Calculated properties

LAK on r2SCAN geometries run on a-InGaZnO4, O atom (neighbours Ga at 1.84 Å (which has 4 O), Zn at 1.89 Å (3 O), Zn at 2.03 Å (4 O); 3.07 Å from the defect) at interstitial H (charge 0; as H on metal; nearest metals Zn at 1.7 Å, Zn at 1.7 Å, Ga at 3.1 Å, Ga at 3.2 Å and Zn at 3.4 Å) (remark: a learned potential made the glass; the structure isn't a minimum in HSE06; this form is never the stable one in HSE06) finished: ¹⁷O a_iso = -14.7 MHz, principal ¹⁷O hyperfine coupling constant of smallest magnitude = -0.2 MHz, ¹⁷O hyperfine coupling A_yy (intermediate-magnitude principal value) = -0.4 MHz, principal value of A(¹⁷O) with the largest magnitude = -43.6 MHz
DFT (r2SCAN) run on In-Ga-Zn oxide (amorphous, 3:2:1 metal atomic ratio), O atom (neighbours Ga at 1.84 Å (which has 4 O), Ga at 1.88 Å (4 O), Zn at 2.02 Å (5 O); H at 2.22 Å; 2.22 Å from the defect) at interstitial H (charge 0; as H on metal; nearest metals Zn at 1.7 Å, Zn at 2.3 Å, Ga at 2.9 Å, Ga at 3.2 Å and Ga at 3.3 Å) (remark: a learned potential made the glass; the structure isn't a minimum in HSE06; this form is never the stable one in HSE06) finished: ¹⁷O a_iso = -43.8 MHz, principal ¹⁷O hyperfine coupling constant of smallest magnitude = -25.8 MHz, ¹⁷O hyperfine coupling A_yy (intermediate-magnitude principal value) = -26.0 MHz, principal value of A(¹⁷O) with the largest magnitude = -79.8 MHz
LAK on r2SCAN geometries run on a-Ga2O3, O atom (neighbours Ga at 1.87 Å (which has 4 O), Ga at 1.92 Å (5 O), Ga at 2.00 Å (6 O); 2.67 Å from the defect) at an O vacancy (charge +1; the missing O was bonded to 3 Ga; nearest metals Ga at 1.7 Å, Ga at 1.8 Å, Ga at 2.1 Å, Ga at 3.1 Å and Ga at 3.1 Å) (remark: not checked against measurements; a learned potential made the glass; this form is never the stable one in HSE06) finished: ¹⁷O a_iso = -68.3 MHz, principal ¹⁷O hyperfine coupling constant of smallest magnitude = -58.8 MHz, ¹⁷O hyperfine coupling A_yy (intermediate-magnitude principal value) = -59.3 MHz, principal value of A(¹⁷O) with the largest magnitude = -86.9 MHz
DFT (r2SCAN) run on amorphous In-Ga-Zn oxide (In:Ga:Zn = 2:1:3), O atom (neighbours Zn at 1.89 Å (which has 3 O), Zn at 1.91 Å (4 O), Zn at 2.06 Å (4 O), Zn at 2.21 Å (5 O); 5.06 Å from the defect) at an O vacancy (charge +1; the missing O was bonded to 3 In and 1 Zn; nearest metals In at 2.3 Å, In at 2.4 Å, Zn at 2.5 Å, In at 2.8 Å and Ga at 3.0 Å) (remark: not checked against measurements; a learned potential made the glass; this form is never the stable one in HSE06) finished: ¹⁷O a_iso = -23.4 MHz, principal ¹⁷O hyperfine coupling constant of smallest magnitude = -11.2 MHz, ¹⁷O hyperfine coupling A_yy (intermediate-magnitude principal value) = -11.4 MHz, principal value of A(¹⁷O) with the largest magnitude = -47.5 MHz
HSE06 on r2SCAN geometries run on In-Ga-Zn oxide (amorphous, 1:3:2 metal atomic ratio), O atom (neighbours Zn at 1.90 Å (which has 4 O), Zn at 1.90 Å (5 O), Zn at 1.98 Å (4 O), Ga at 2.26 Å (5 O); 3.98 Å from the defect) with the most spin in its sphere at interstitial H (charge 0; as H on metal; nearest metals Zn at 1.6 Å, In at 2.2 Å, Ga at 2.5 Å, Ga at 3.1 Å and Ga at 3.2 Å) (remark: a learned potential made the glass; the structure isn't a minimum in HSE06; this form is never the stable one in HSE06) finished: ¹⁷O a_iso = -14.4 MHz, principal ¹⁷O hyperfine coupling constant of smallest magnitude = 24.5 MHz, ¹⁷O hyperfine coupling A_yy (intermediate-magnitude principal value) = 24.8 MHz, principal value of A(¹⁷O) with the largest magnitude = -92.6 MHz
LAK on r2SCAN geometries run on amorphous In-Ga-Zn oxide (In:Ga:Zn = 1:3:6), O atom (neighbours Ga at 1.87 Å (which has 4 O), Ga at 1.90 Å (4 O), Zn at 2.05 Å (4 O), Zn at 2.19 Å (4 O); H at 2.22 Å; 2.22 Å from the defect) at interstitial H (charge 0; as H on metal; nearest metals Zn at 1.8 Å, Zn at 1.8 Å, Ga at 2.4 Å, Ga at 2.7 Å and Zn at 3.0 Å) (remark: a learned potential made the glass; the structure isn't a minimum in HSE06; this form is never the stable one in HSE06) finished: ¹⁷O a_iso = -41.5 MHz, principal ¹⁷O hyperfine coupling constant of smallest magnitude = -29.3 MHz, ¹⁷O hyperfine coupling A_yy (intermediate-magnitude principal value) = -29.4 MHz, principal value of A(¹⁷O) with the largest magnitude = -65.7 MHz
DFT (r2SCAN) run on In-Ga-Zn oxide (amorphous, 2:3:1 metal atomic ratio), O atom (neighbours Ga at 1.92 Å (which has 5 O), In at 2.10 Å (3 O), In at 2.25 Å (5 O); 2.56 Å from the defect) at an O vacancy (charge +1; the missing O was bonded to 3 In; nearest metals In at 1.7 Å, In at 2.2 Å, In at 2.3 Å, Ga at 3.1 Å and Zn at 3.4 Å) (remark: not checked against measurements; a learned potential made the glass; this form is never the stable one in HSE06) finished: ¹⁷O a_iso = -71.0 MHz, principal ¹⁷O hyperfine coupling constant of smallest magnitude = -52.0 MHz, ¹⁷O hyperfine coupling A_yy (intermediate-magnitude principal value) = -52.0 MHz, principal value of A(¹⁷O) with the largest magnitude = -108 MHz
HSE06 on r2SCAN geometries run on In-Ga-Zn oxide (amorphous, 1:1:2 metal atomic ratio), O atom (neighbours Zn at 1.90 Å (which has 4 O), Zn at 1.94 Å (4 O), Zn at 2.06 Å (4 O), In at 2.28 Å (4 O); 3.19 Å from the defect) at an O vacancy holding one H (charge 0; as H on metal; the missing O was bonded to 1 In and 2 Zn; nearest metals In at 1.6 Å, Zn at 2.2 Å, Zn at 2.4 Å, Zn at 3.1 Å and Ga at 3.4 Å) (remark: not checked against measurements; a learned potential made the glass; it may ionize in a larger cell; this form is never the stable one in HSE06) finished: ¹⁷O a_iso = -65.0 MHz, principal ¹⁷O hyperfine coupling constant of smallest magnitude = -48.7 MHz, ¹⁷O hyperfine coupling A_yy (intermediate-magnitude principal value) = -48.9 MHz, principal value of A(¹⁷O) with the largest magnitude = -97.3 MHz
HSE06 on r2SCAN geometries run on In-Ga-Zn oxide (amorphous, 1:4:1 metal atomic ratio), O atom (neighbours Ga at 1.87 Å (which has 4 O), Zn at 2.18 Å (4 O), Ga at 2.23 Å (4 O), In at 2.25 Å (6 O); 2.93 Å from the defect) at an O vacancy (charge +1; the missing O was bonded to 1 Ga and 2 Zn; nearest metals Zn at 1.6 Å, Ga at 2.0 Å, Zn at 2.2 Å, Ga at 3.2 Å and In at 3.6 Å) (remark: not checked against measurements; a learned potential made the glass; this form is never the stable one in HSE06) finished: ¹⁷O a_iso = -31.6 MHz, principal ¹⁷O hyperfine coupling constant of smallest magnitude = -21.2 MHz, ¹⁷O hyperfine coupling A_yy (intermediate-magnitude principal value) = -21.2 MHz, principal value of A(¹⁷O) with the largest magnitude = -52.5 MHz
DFT (r2SCAN) run on In-Ga-Zn oxide (amorphous, 2:1:1 metal atomic ratio), O atom (neighbours Ga at 2.01 Å (which has 4 O), In at 2.14 Å (6 O), In at 2.23 Å (5 O), In at 2.35 Å (6 O); 2.87 Å from the defect) at an O vacancy (charge +1; the missing O was bonded to 1 In, 1 Ga and 1 Zn; nearest metals Ga at 1.8 Å, In at 2.3 Å, Zn at 2.6 Å, Ga at 3.4 Å and Zn at 3.5 Å) (remark: not checked against measurements; a learned potential made the glass; it may ionize in a larger cell; this form is never the stable one in HSE06) finished: ¹⁷O a_iso = -60.0 MHz, principal ¹⁷O hyperfine coupling constant of smallest magnitude = -52.7 MHz, ¹⁷O hyperfine coupling A_yy (intermediate-magnitude principal value) = -52.9 MHz, principal value of A(¹⁷O) with the largest magnitude = -74.4 MHz